{"compound": "InCl3 adsorption complex on clean Ir(111)", "system": "not dissociated, surface concentration 0.98E14 cm-2", "method": "r²SCAN+rVV10", "remark": "at best metastable, as a reacted form is lower in r2SCAN+rVV10", "shortest bond from adsorbate In to surface Ir [Å]": 2.57, "shortest bond from adsorbate Cl to surface Ir [Å]": 2.41, "largest change in In-Cl bond length on adsorption [Å]": 0.318}